* SbTeSe (space group C2/m): r2SCAN+rVV10 D_calc 5.96 g/cm3, E_hull (compound itself excluded from the hull) 50 meV/atom, cohesive energy 2.82 eV per atom
* InN (space group F-43m): r2SCAN+rVV10 D_calc 6.91 g/cm3, E_hull (compound itself excluded from the hull) 13 meV/atom, cohesive energy 3.86 eV per atom, D(EF) 0.00 per eV per atom; vs experiment: density = 6.97 g/cm³ (cubic, X-ray); InN (wurtzite, P63mc): cohesive energy = 3.98 eV per atom
* Al3GaFe4 (space group P2/m): revTPSS D_calc 6.64 g/cm3, D(EF) 0.58 per eV per atom
* rock-salt AgF (space group Fm-3m): r²SCAN D_calc 7.07 g/cm3, E_hull (compound itself excluded from the hull) 20 meV/atom, cohesive energy 3.01 eV per atom; vs experiment: density = 7.076 g/cm³ (rock salt (B1)), cohesive energy = 135.5 kcal/mol (NaCl type)
* In2Pd (space group Fm-3m): r²SCAN D_calc 8.54 g/cm3, E_hull (compound itself excluded from the hull) 9 meV/atom, cohesive energy 3.45 eV per atom, D(EF) 0.37 per eV per atom
* SnSr3S4 (space group Cmmm): r2SCAN+rVV10 D_calc 3.97 g/cm3, E_hull (compound itself excluded from the hull) 48 meV/atom, cohesive energy 4.65 eV per atom
* Sc6S5 (space group C2/m): r²SCAN D_calc 3.48 g/cm3, E_hull (compound itself excluded from the hull) 4 meV/atom, cohesive energy 5.47 eV per atom, D(EF) 0.44 per eV per atom
* V3Ti (space group Fm-3m): r²SCAN D_calc 5.59 g/cm3, E_hull (compound itself excluded from the hull) 21 meV/atom, cohesive energy 4.67 eV per atom, D(EF) 1.18 per eV per atom
* WTiY2O8 (space group C2): r²SCAN D_calc 6.22 g/cm3, E_hull (compound itself excluded from the hull) -12 meV/atom, cohesive energy 6.97 eV per atom
* CoSr4SbO8 (space group Cmmm): r²SCAN D_calc 5.55 g/cm3, E_hull (compound itself excluded from the hull) 6 meV/atom, cohesive energy 5.14 eV per atom
* Ba4Si3Br2 (space group P21/m): r2SCAN+rVV10 D_calc 4.33 g/cm3, E_hull (compound itself excluded from the hull) 91 meV/atom, cohesive energy 4.08 eV per atom, D(EF) 0.18 per eV per atom
* double perovskite MoMgBa2O6: r²SCAN D_calc 6.14 g/cm3, E_hull (compound itself excluded from the hull) -38 meV/atom, cohesive energy 5.74 eV per atom
* Zr4Co2In4Ga (space group P2/m): r²SCAN D_calc 7.76 g/cm3, E_hull (compound itself excluded from the hull) 33 meV/atom, cohesive energy 4.47 eV per atom, D(EF) 0.35 per eV per atom
* V2MgO4 (space group I41/a): r2SCAN+U D_calc 4.22 g/cm3, E_hull (compound itself excluded from the hull) -32 meV/atom; vs experiment: V2MgO4 (spinel, Fd-3m): density = 4.246 g/cm³ (X-ray density)
* Sn3Li4O8 (space group R-3m): r²SCAN D_calc 5.00 g/cm3, E_hull (compound itself excluded from the hull) 56 meV/atom, cohesive energy 4.55 eV per atom
* Ba4In6O13 (space group Iba2): PBEsol D_calc 6.69 g/cm3, E_hull (compound itself excluded from the hull) 37 meV/atom
* MgCr2Se4 (space group Fd-3m): r²SCAN D_calc 4.79 g/cm3, E_hull (compound itself excluded from the hull) -16 meV/atom, cohesive energy 3.72 eV per atom
* c-Zr3N4: r²SCAN D_calc 7.04 g/cm3, E_hull (compound itself excluded from the hull) 61 meV/atom, cohesive energy 6.92 eV per atom; vs experiment: density = 7.15 g/cm³ (cubic (c-Zr3N4))
* PdMnSb6 (space group C2/m): r²SCAN D_calc 6.89 g/cm3, E_hull (compound itself excluded from the hull) 22 meV/atom, cohesive energy 2.99 eV per atom, D(EF) 0.43 per eV per atom
* Sn6Mn6Dy (space group P6/mmm): r²SCAN D_calc 7.98 g/cm3, E_hull (compound itself excluded from the hull) 4 meV/atom, D(EF) 0.53 per eV per atom
* Rb2GeTeO6 (space group R3): r²SCAN D_calc 5.01 g/cm3, E_hull (compound itself excluded from the hull) 29 meV/atom, cohesive energy 4.07 eV per atom
* RhGe (space group Pnma): r²SCAN D_calc 9.65 g/cm3, E_hull (compound itself excluded from the hull) -58 meV/atom, cohesive energy 5.22 eV per atom, D(EF) 0.46 per eV per atom; vs experiment: density = 9.7 g/cm³ (orthorhombic)
* Nb3Ti2B6 (space group Cmmm): r²SCAN D_calc 6.34 g/cm3, E_hull (compound itself excluded from the hull) 18 meV/atom, cohesive energy 6.88 eV per atom, D(EF) 0.20 per eV per atom
* Cu2Ga2Te3S (space group C2): r2SCAN+rVV10 D_calc 5.76 g/cm3, E_hull (compound itself excluded from the hull) 29 meV/atom, cohesive energy 3.50 eV per atom
* MnP2O7 (space group P63/m): r2SCAN+U D_calc 3.10 g/cm3, E_hull (compound itself excluded from the hull) 9 meV/atom
* high-temperature Ir2LaSi2: r²SCAN D_calc 10.93 g/cm3, E_hull (compound itself excluded from the hull) 22 meV/atom, cohesive energy 6.61 eV per atom, D(EF) 0.54 per eV per atom
* W2BaTeO9 (space group P21): r²SCAN D_calc 7.02 g/cm3, E_hull (compound itself excluded from the hull) 8 meV/atom, cohesive energy 5.79 eV per atom
* Lu2Co3Al (space group R-3m): r²SCAN D_calc 9.75 g/cm3, E_hull (compound itself excluded from the hull) 15 meV/atom, cohesive energy 4.71 eV per atom, D(EF) 0.67 per eV per atom
* Zr2Ti3Ge4 (space group Pnma): r²SCAN D_calc 6.67 g/cm3, E_hull (compound itself excluded from the hull) -84 meV/atom, cohesive energy 5.44 eV per atom, D(EF) 0.51 per eV per atom
* HgP (space group R-3m): r²SCAN D_calc 7.95 g/cm3, cohesive energy 1.91 eV per atom
* Ta3ZrN6 (space group P21/m): r²SCAN D_calc 11.63 g/cm3, E_hull (compound itself excluded from the hull) 47 meV/atom, cohesive energy 7.19 eV per atom, D(EF) 0.13 per eV per atom
* PbGa2GeS6 (space group Fdd2): r2SCAN+rVV10 D_calc 4.30 g/cm3, E_hull (compound itself excluded from the hull) 33 meV/atom, cohesive energy 3.83 eV per atom; vs experiment: density = 4.2537 g/cm³ (orthorhombic, calculated from X-ray cell)